{"compound": "Lu₃Se₄O₁₂F", "space_group": "#173", "method": "r²SCAN", "maximum phonon frequency [cm⁻¹]": 893, "ω_LO,max at Γ [cm⁻¹]": 891, "phonon band center [cm⁻¹]": 349, "Debye temperature from the mean phonon frequency [K]": 669, "largest phonon DOS gap [cm⁻¹]": 141, "zero-point energy [meV per atom]": 64.9}
{"compound": "orthorhombic Al₆Mn", "method": "r²SCAN", "maximum phonon frequency [cm⁻¹]": 450, "phonon band center [cm⁻¹]": 249, "Debye temperature from the mean phonon frequency [K]": 478, "largest phonon DOS gap [cm⁻¹]": 20, "zero-point energy [meV per atom]": 46.3, "c_v at 298 K [J/g·K]": 0.707}
{"compound": "NiAs-type MgSe", "space_group": "#194", "method": "r²SCAN", "maximum phonon frequency [cm⁻¹]": 374, "phonon band center [cm⁻¹]": 174, "Debye temperature from the mean phonon frequency [K]": 334, "largest phonon DOS gap [cm⁻¹]": 0, "zero-point energy [meV per atom]": 32.4, "c_v at 298 K [J/g·K]": 0.453}
{"compound": "ordered Mg₀.₇₅Cd₀.₂₅Te", "space_group": "#115", "method": "r2SCAN+rVV10", "maximum phonon frequency [cm⁻¹]": 288, "ω_LO,max at Γ [cm⁻¹]": 288, "phonon band center [cm⁻¹]": 146, "Debye temperature from the mean phonon frequency [K]": 279, "largest phonon DOS gap [cm⁻¹]": 74, "zero-point energy [meV per atom]": 27.1}
{"compound": "Bi₄Au₃Pr₃", "space_group": "#220", "method": "r2SCAN+rVV10", "maximum phonon frequency [cm⁻¹]": 140, "phonon band center [cm⁻¹]": 89, "Debye temperature from the mean phonon frequency [K]": 170, "largest phonon DOS gap [cm⁻¹]": 0, "zero-point energy [meV per atom]": 16.5, "c_v at 298 K [J/g·K]": 0.133}
{"compound": "L12 AuCu₃", "space_group": "#221", "method": "r²SCAN", "maximum phonon frequency [cm⁻¹]": 229, "phonon band center [cm⁻¹]": 142, "Debye temperature from the mean phonon frequency [K]": 273, "largest phonon DOS gap [cm⁻¹]": 0, "zero-point energy [meV per atom]": 26.5, "c_v at 298 K [J/g·K]": 0.246, "experiment": "Debye temperature 285 K (calorimetric, ordered)"}
{"compound": "PtSe₂", "space_group": "#166", "method": "r2SCAN+rVV10", "maximum phonon frequency [cm⁻¹]": 234, "phonon band center [cm⁻¹]": 166, "Debye temperature from the mean phonon frequency [K]": 319, "largest phonon DOS gap [cm⁻¹]": 0, "zero-point energy [meV per atom]": 30.9, "c_v at 298 K [J/g·K]": 0.200}
{"compound": "Co2ZrAl", "space_group": "Fm-3m", "method": "r²SCAN", "maximum phonon frequency [cm⁻¹]": 355, "phonon band center [cm⁻¹]": 218, "Debye temperature from the mean phonon frequency [K]": 418, "largest phonon DOS gap [cm⁻¹]": 30, "zero-point energy [meV per atom]": 40.5, "c_v at 298 K [J/g·K]": 0.383}
{"compound": "ZnLuPO", "space_group": "#166", "method": "r²SCAN", "maximum phonon frequency [cm⁻¹]": 573, "ω_LO,max at Γ [cm⁻¹]": 573, "phonon band center [cm⁻¹]": 240, "Debye temperature from the mean phonon frequency [K]": 461, "largest phonon DOS gap [cm⁻¹]": 44, "zero-point energy [meV per atom]": 44.7}
{"compound": "Zn₂CuF₈", "space_group": "#12", "method": "r²SCAN", "remark": "may be too low, without LO-TO splitting", "maximum phonon frequency [cm⁻¹]": 552}
{"compound": "Mn₂PO₄Cl", "space_group": "#33", "method": "r2SCAN+U", "maximum phonon frequency [cm⁻¹]": 1101, "ω_LO,max at Γ [cm⁻¹]": 1098, "phonon band center [cm⁻¹]": 393, "Debye temperature from the mean phonon frequency [K]": 753, "largest phonon DOS gap [cm⁻¹]": 313, "zero-point energy [meV per atom]": 73.0}
{"compound": "TiMnBa₂Se₆", "space_group": "#164", "method": "r2SCAN+rVV10", "remark": "has imaginary modes; may be too low, without LO-TO splitting", "maximum phonon frequency [cm⁻¹]": 303}
{"compound": "LiLa4CoO8", "space_group": "Cmmm", "method": "r2SCAN+U", "maximum phonon frequency [cm⁻¹]": 731, "phonon band center [cm⁻¹]": 294, "Debye temperature from the mean phonon frequency [K]": 563, "largest phonon DOS gap [cm⁻¹]": 0, "zero-point energy [meV per atom]": 54.6, "c_v at 298 K [J/g·K]": 0.384}
{"compound": "In₂CaBa₂As₄", "space_group": "#12", "method": "r2SCAN+rVV10", "maximum phonon frequency [cm⁻¹]": 246, "ω_LO,max at Γ [cm⁻¹]": 246, "phonon band center [cm⁻¹]": 122, "Debye temperature from the mean phonon frequency [K]": 233, "largest phonon DOS gap [cm⁻¹]": 10, "zero-point energy [meV per atom]": 22.6}
{"compound": "PdPbF₄", "space_group": "#140", "method": "r²SCAN", "maximum phonon frequency [cm⁻¹]": 551, "ω_LO,max at Γ [cm⁻¹]": 543, "phonon band center [cm⁻¹]": 218, "Debye temperature from the mean phonon frequency [K]": 419, "largest phonon DOS gap [cm⁻¹]": 85, "zero-point energy [meV per atom]": 40.6}
{"compound": "RhP₃", "space_group": "#204", "method": "r²SCAN", "remark": "may be too low, without LO-TO splitting", "maximum phonon frequency [cm⁻¹]": 483}
{"compound": "RhYB₄", "space_group": "#55", "method": "r²SCAN", "maximum phonon frequency [cm⁻¹]": 883, "phonon band center [cm⁻¹]": 449, "Debye temperature from the mean phonon frequency [K]": 862, "largest phonon DOS gap [cm⁻¹]": 58, "zero-point energy [meV per atom]": 83.6, "c_v at 298 K [J/g·K]": 0.430}
{"compound": "Mo₃Mn₂O₈", "space_group": "#186", "method": "r2SCAN+U", "maximum phonon frequency [cm⁻¹]": 826, "phonon band center [cm⁻¹]": 380, "Debye temperature from the mean phonon frequency [K]": 729, "largest phonon DOS gap [cm⁻¹]": 79, "zero-point energy [meV per atom]": 70.7, "c_v at 298 K [J/g·K]": 0.460}
{"compound": "Rh₂AgF₁₁", "space_group": "#140", "method": "r²SCAN", "remark": "has imaginary modes; may be too low, without LO-TO splitting", "maximum phonon frequency [cm⁻¹]": 709}
{"compound": "Sr3LaAl3TaO12", "space_group": "Amm2", "method": "r²SCAN", "remark": "has imaginary modes; may be too low, without LO-TO splitting", "maximum phonon frequency [cm⁻¹]": 982}
{"compound": "Ba2Bi2O7", "space_group": "Imma", "method": "r²SCAN", "maximum phonon frequency [cm⁻¹]": 640, "phonon band center [cm⁻¹]": 275, "Debye temperature from the mean phonon frequency [K]": 527, "largest phonon DOS gap [cm⁻¹]": 17, "zero-point energy [meV per atom]": 51.1, "c_v at 298 K [J/g·K]": 0.286}
{"compound": "CaTaAsO6", "space_group": "P-31c", "method": "r²SCAN", "maximum phonon frequency [cm⁻¹]": 774, "phonon band center [cm⁻¹]": 393, "Debye temperature from the mean phonon frequency [K]": 754, "largest phonon DOS gap [cm⁻¹]": 35, "zero-point energy [meV per atom]": 73.1, "c_v at 298 K [J/g·K]": 0.417}
{"compound": "Ag2ZnSnS4", "space_group": "I-42m", "method": "r²SCAN", "maximum phonon frequency [cm⁻¹]": 357, "ω_LO,max at Γ [cm⁻¹]": 354, "phonon band center [cm⁻¹]": 177, "Debye temperature from the mean phonon frequency [K]": 339, "largest phonon DOS gap [cm⁻¹]": 33, "zero-point energy [meV per atom]": 32.9}
{"compound": "InCu₂O₄", "space_group": "#88", "method": "r²SCAN", "maximum phonon frequency [cm⁻¹]": 673, "ω_LO,max at Γ [cm⁻¹]": 673, "phonon band center [cm⁻¹]": 352, "Debye temperature from the mean phonon frequency [K]": 675, "largest phonon DOS gap [cm⁻¹]": 0, "zero-point energy [meV per atom]": 65.4}
{"compound": "YbFrCl₃", "space_group": "#221", "method": "r2SCAN+rVV10", "maximum phonon frequency [cm⁻¹]": 281, "ω_LO,max at Γ [cm⁻¹]": 267, "phonon band center [cm⁻¹]": 109, "Debye temperature from the mean phonon frequency [K]": 209, "largest phonon DOS gap [cm⁻¹]": 108, "zero-point energy [meV per atom]": 20.2}
{"compound": "Ba2HfO4", "space_group": "I4/mmm", "method": "r²SCAN", "maximum phonon frequency [cm⁻¹]": 793, "ω_LO,max at Γ [cm⁻¹]": 640, "phonon band center [cm⁻¹]": 252, "Debye temperature from the mean phonon frequency [K]": 484, "largest phonon DOS gap [cm⁻¹]": 0, "zero-point energy [meV per atom]": 46.9}
{"compound": "ordered Mg₀.₅Zn₀.₅Te", "space_group": "#115", "method": "r2SCAN+rVV10", "maximum phonon frequency [cm⁻¹]": 306, "ω_LO,max at Γ [cm⁻¹]": 306, "phonon band center [cm⁻¹]": 144, "Debye temperature from the mean phonon frequency [K]": 277, "largest phonon DOS gap [cm⁻¹]": 55, "zero-point energy [meV per atom]": 26.8}
{"compound": "calcite CaCO₃", "method": "r²SCAN", "maximum phonon frequency [cm⁻¹]": 1560, "ω_LO,max at Γ [cm⁻¹]": 1560, "phonon band center [cm⁻¹]": 543, "Debye temperature from the mean phonon frequency [K]": 1042, "largest phonon DOS gap [cm⁻¹]": 315, "zero-point energy [meV per atom]": 101.0, "experiment": "Debye temperature 487 K (from elastic constants)"}
{"compound": "NbCs₂F₆", "space_group": "#164", "method": "r²SCAN", "maximum phonon frequency [cm⁻¹]": 587, "ω_LO,max at Γ [cm⁻¹]": 587, "phonon band center [cm⁻¹]": 202, "Debye temperature from the mean phonon frequency [K]": 387, "largest phonon DOS gap [cm⁻¹]": 91, "zero-point energy [meV per atom]": 37.5}
{"compound": "GdSO₄F", "space_group": "#62", "method": "r²SCAN", "maximum phonon frequency [cm⁻¹]": 1275, "ω_LO,max at Γ [cm⁻¹]": 1275, "phonon band center [cm⁻¹]": 448, "Debye temperature from the mean phonon frequency [K]": 860, "largest phonon DOS gap [cm⁻¹]": 338, "zero-point energy [meV per atom]": 83.4}
{"compound": "SnZn₂Se₄", "space_group": "#121", "method": "r2SCAN+rVV10", "maximum phonon frequency [cm⁻¹]": 250, "ω_LO,max at Γ [cm⁻¹]": 250, "phonon band center [cm⁻¹]": 148, "Debye temperature from the mean phonon frequency [K]": 283, "largest phonon DOS gap [cm⁻¹]": 7, "zero-point energy [meV per atom]": 27.5}
{"compound": "AlLaO₃", "space_group": "#74", "method": "r²SCAN", "maximum phonon frequency [cm⁻¹]": 767, "phonon band center [cm⁻¹]": 374, "Debye temperature from the mean phonon frequency [K]": 717, "largest phonon DOS gap [cm⁻¹]": 8, "zero-point energy [meV per atom]": 69.5, "c_v at 298 K [J/g·K]": 0.437}